formula; symmetry; system; observed; functional; remark; surface formation energy [J m⁻²]
(10-10)-oriented hcp cadmium metal surface; P63/mmc; d_slab = 7.6 Å; Cd (phase not stated): mean surface energy = 0.67 J/m² (573 K); WC; doubtful: it includes the strain energy of another functional's geometry; 0.51
(110)-oriented NaCl-type calcium monotelluride surface; -; d_slab = 4.5 Å; -; PET-OMat-S (machine-learned potential); -; 0.47
AuCoAs2; P-3m1; (11-20) surface, 3.8 Å film; -; SevenNet-l3i5 (machine-learned potential); -; 0.64
(010)-oriented HfMoAs4 surface; Cm; d_slab = 6.7 Å; -; PBEsol; -; 1.64
(100)-oriented LaNi2Ge2 surface; I4/mmm; d_slab = 4.2 Å; -; r2SCAN; -; 1.33
(110)-oriented cubic indium(III) nitride surface; -; d_slab = 8.9 Å; -; LDA; doubtful: it includes the strain energy of another functional's geometry; 1.56
(101)-oriented PtS-type platinum monoxide surface; -; d_slab = 10.7 Å; -; LDA; doubtful: it includes the strain energy of another functional's geometry; 1.20
(110)-oriented TiWAgCu2 surface; I4mm; d_slab = 3.8 Å; -; PBEsol; -; 1.91
(001)-oriented B1 scandium mononitride surface; -; d_slab = 6.8 Å; -; PBEsol; doubtful: it includes the strain energy of another functional's geometry; 1.39
TiGeO4; Cmmm; (010) surface, 6.4 Å film; -; PBEsol; -; 0.74
(001)-oriented FeTi2S4 surface; C2/m; d_slab = 10.0 Å; -; LDA; doubtful; 1.91
(11-20)-oriented ordered Cd0.2Hg0.2Zn0.6S surface; R3m; d_slab = 5.9 Å; -; PET-OMat-S (machine-learned potential); -; 0.31
InGaNAs; P3m1; (11-20) surface, 5.6 Å film; -; PBE+D3(BJ); doubtful: it includes the strain energy of another functional's geometry; 0.90
Mg3Au; P-3c1; (0001) surface, 12.9 Å film; -; PBE; -; 0.79
(11-20)-oriented LiNbO3-type lithium osmate surface; -; d_slab = 7.6 Å; -; PBEsol; -; 1.41
(100)-oriented ordered Zr0.5Ti0.5O2 surface; Pmn21; d_slab = 7.8 Å; -; PBE+U; doubtful: it includes the strain energy of another functional's geometry; 0.50
(100)-oriented beta-AlGaO3 surface; -; d_slab = 17.7 Å; -; PBE; doubtful: it includes the strain energy of another functional's geometry; 0.42
rock-salt TaC; Fm-3m; (110) surface, 7.9 Å film; TaC (phase not stated): mean surface energy = 1.29 J/m² (1373 K); optB88-vdW; doubtful: it includes the strain energy of another functional's geometry; 3.54
(001)-oriented AuCuIn surface; Cmcm; d_slab = 9.1 Å; -; SevenNet-l3i5 (machine-learned potential); -; 0.74
(010)-oriented ordered Hf0.5Ti0.5Si surface; P21/m; d_slab = 5.6 Å; -; PBEsol; doubtful: it includes the strain energy of another functional's geometry; 2.15
(11-20)-oriented ordered Ga0.75Al0.25As0.5Sb0.5 surface; P3m1; d_slab = 10.5 Å; -; PBE; -; 0.40
(10-11)-oriented tellurium-I surface; -; d_slab = 9.5 Å; -; PBEsol; -; 0.29
(001)-oriented W2Mo surface; Fmmm; d_slab = 13.5 Å; -; PET-OMAD-S (machine-learned potential); -; 3.46
(11-20)-oriented AlB2-type lutetium diboride surface; -; d_slab = 8.0 Å; -; PBEsol; -; 2.83